Calculations on a C atom (bonded to H and 2 C, and to W of the surface; C-C 1.48 to 1.49 Å, C-surface W 2.22 Å) of intact adsorbed Mo(C6H6)2 on pristine tungsten (110) substrate (adsorbate coverage of 0.88 per nm²) with r2SCAN ΔSCF on r2SCAN+rVV10 geometries (remark: its lab check passed, but had no case like this; partly dissociated, with a bond stretched by over 18%) yield a C 1s binding energy (referenced to the Fermi level, calibrated to one measured line) of 283.60 eV.
Calculations on a C atom (bonded to 3 H and C; one of 2 alike) of intact adsorbed Hf(MeCp)2Me(OMe) on amorphous Al2O3 with 7.2 OH per nm² (coverage 0.45 per nm²) with HSE06 ΔSCF on r2SCAN+rVV10 geometries (remark: its lab check passed, but had no case like this; one small patch, and a learned potential made the glass; the surface is metastable, as it has a lower form; a bond of the surface opens) yield a C 1s binding energy (referenced to the vacuum level of the adsorbate-free surface, calibrated to one measured line) of 290.04 eV.
Calculations on a C atom (bonded to 2 H, C and Al; C-C 1.54 Å, C-Al 1.97 Å) of intact adsorbed AlEt2Cl on α-cristobalite SiO₂(101) with 4.9 Q³ silanols/nm² (adsorbate coverage of 0.61 per nm²) with HSE06 ΔSCF on r2SCAN+rVV10 geometries (remark: its lab check passed, but had no case like this) yield a C 1s binding energy (referenced to the vacuum level of the adsorbate-free surface, calibrated to one measured line) of 289.01 eV.
With PBEsol ΔSCF on r2SCAN+rVV10 geometries, we obtain for a C atom (bonded to 3 H and N; one of 2 alike) of intact adsorbed SiMe3(NMe2) on pristine copper (100) substrate (adsorbate coverage of 0.99 per nm²) (remark: its lab check passed, but had no case like this) a C 1s binding energy (referenced to the Fermi level, calibrated to one measured line) of 285.60 eV.
With PBEsol ΔSCF on r2SCAN+rVV10 geometries, we obtain for a C atom (bonded to O and 2 C; one of 2 alike) of intact adsorbed acetylacetone (enol) on aminated (001)-oriented monoclinic HfO₂ with surface densities of 3.8 nm⁻² for bridging NH₂ and 3.8 nm⁻² for bridging OH (adsorbate coverage of 0.95 per nm²) (remark: its lab check passed, but had no case like this; the surface is metastable, as it has a lower form; at best metastable, as a reacted form is lower; less sure, as electrons probably drifted into a level that the hole pulls down) a C 1s binding energy (referenced to the vacuum level of the adsorbate-free surface, calibrated to one measured line) of 292.26 eV.
With r2SCAN ΔSCF on r2SCAN+rVV10 geometries, we obtain for a C atom (bonded to 2 H, N and C; one of 4 alike) of intact adsorbed SiH2(NEt2)2 on monoclinic ZrO₂(-111) hydroxylated to 4.5 bridged OH groups/nm² (adsorbate coverage of 0.75 per nm²) (remark: its lab check passed, but had no case like this; a bond of the surface opens) a C 1s binding energy (referenced to the vacuum level of the adsorbate-free surface, calibrated to one measured line) of 289.93 eV.
Calculations on a C atom (bonded to 2 H, N and C; one of 2 alike) of intact adsorbed SiH3(NEt2) on H/Ru(0001) (1 ML, fcc hollow) (adsorbate coverage of 0.99 per nm²) with r2SCAN ΔSCF on r2SCAN+rVV10 geometries (remark: its lab check passed, but had no case like this) yield a C 1s binding energy (referenced to the Fermi level, calibrated to one measured line) of 285.56 eV.
Calculations on a C atom (bonded to 3 H and Si; one of 3 alike) of intact adsorbed SiHMe3 on clean anatase TiO₂(101) surface (adsorbate coverage of 0.86 per nm²) with HSE06 ΔSCF on r2SCAN+rVV10 geometries (remark: its lab check passed, but had no case like this) yield a C 1s binding energy (referenced to the vacuum level of the adsorbate-free surface, calibrated to one measured line) of 289.73 eV.
Calculations on a C atom (bonded to H, 2 C and Co; one of 3 alike) of intact adsorbed CoCp2 on pristine rhodium (111) substrate (adsorbate coverage of 1.01 per nm²) with r2SCAN ΔSCF on r2SCAN+rVV10 geometries (remark: its lab check passed, but had no case like this; partly dissociated, with a bond stretched by over 18%; includes a rearrangement of the slab) yield a C 1s binding energy (referenced to the Fermi level, calibrated to one measured line) of 284.40 eV.
With PBEsol ΔSCF on r2SCAN+rVV10 geometries, we obtain for a C atom (in C2H5; bonded to 3 H and C) of reacted GaEt3 (split into C4H10Ga (on O) and C2H5 (on Zn)) on hydroxylated wurtzite ZnO(0001) (5.6 bridging OH/nm²) (adsorbate coverage of 0.92 per nm²) (remark: its lab check passed, but had no case like this; the slab has an unscreened polarization field; the slab's own field lowers the top's lines by roughly 0.2 eV against the substrate's; other products may be lower) a C 1s binding energy (referenced to the vacuum level of the adsorbate-free surface, calibrated to one measured line) of 287.63 eV.
With r2SCAN ΔSCF on r2SCAN+rVV10 geometries, we obtain for a C atom (bonded to 2 H, C and Ga, and to Ta of the surface) of intact adsorbed GaEt3 on TaN(100) (cubic, clean, distorted) (adsorbate coverage of 0.65 per nm²) (remark: its lab check passed, but had no case like this; the thin slab distorts; the surface is metastable, as it has a lower form; the slab is probably too thin, so it may be 0.4 eV off) a C 1s binding energy (referenced to the Fermi level, calibrated to one measured line) of 284.60 eV.